DFT results

Task: estimate the r2SCAN+rVV10 result for the band of the Si-H stretch of SiH2 bonded to C and Si (2 modes per cell) at the reacting site after the step SiH3CH3(g) → SiH2CH3* + H* (at two bonded surface atoms (bare Si and bare Si)) on Si(110) surface with all other sites capped by H (simulation cell of 1.3 nm²) (remark: the product may have lower forms).
Answer: harmonic vibrational frequency (intensity-weighted average) 2206 cm⁻¹, anharmonic wavenumber ν̃_anh (Morse approximation) 2128 cm⁻¹ and harmonic wavenumber with deuterium substituted for hydrogen 1586 cm⁻¹

Task: estimate the r2SCAN+rVV10 result for a gain peak (mostly the O-H stretch of hydrogen-bonded OH bonded to Si; the lower in wavenumber of 2 such) in the infrared difference spectrum (after less before, reacting groups only, field normal to the surface, 20 cm-1 line width) of the step O-H* + SiMe3(NMe2) → O-SiMe2(NMe2)* + CH4 on amorphous SiO2 with 4.1 OH per nm² (1.5 nm² cell) (remark: such values missed their lab check in r2SCAN+rVV10; one small patch, and a learned potential made the glass; noisy force constants; the product may have lower forms).
Answer: harmonic frequency 2391 cm⁻¹

Task: estimate the HSE06 at r2SCAN's lattice result for B(Si)-v(C) in 4H-silicon carbide (4H polytype, charge -1, C1 symmetry, local vibrational mode: the 2nd highest of 2, mostly of atoms other than the defect's B, in a phonon gap) (remark: its lab check passed, but had no case like this).
Answer: harmonic vibrational frequency 705 cm⁻¹

Q: What does r2SCAN+rVV10 give for the band of the Si-O stretch of O bonded to Hf and Si (one mode per cell) at the reacting site after the step O-H* + SiMe2(NMe2)2 → O-SiMe2(NMe2)* + HNMe2 on hydroxylated monoclinic HfO2(-111) slab carrying 2.3 bridging and 2.3 terminal OH groups per square nanometer (simulation cell of 1.3 nm²) (remark: such values missed their lab check in r2SCAN+rVV10; the product may have lower forms)?
A: The harmonic frequency is 955 cm⁻¹ and the harmonic wavenumber with deuterium substituted for hydrogen is 941 cm⁻¹.

Task: estimate the rev-vdW-DF2 result for the band of the bend of NH bonded to two Si (3 modes per cell) at the reacting site before the step N-H* + Hf(OMe)4 → N-Hf(OMe)3* + MeOH on β-Si3N4(0001) with 6.0 NH2 and 6.0 NH per nm² (1.5 nm² cell) (remark: such values missed their lab check in r2SCAN+rVV10).
Answer: harmonic vibrational frequency (intensity-weighted average) 1190 cm⁻¹

Task: estimate the ωB97X-D3(BJ) result for gaseous SiH2I⁺ (singlet, cation of: iodosilyl radical).
Answer: harm. freq. (mode 1/6, ascending) 472 cm⁻¹, harm. freq. (mode 2/6, ascending) 567 cm⁻¹, harm. freq. (mode 3/6, ascending) 666 cm⁻¹, harm. freq. (mode 4/6, ascending) 946 cm⁻¹, harm. freq. (mode 5/6, ascending) 2320 cm⁻¹ and harm. freq. (mode 6/6, ascending) 2367 cm⁻¹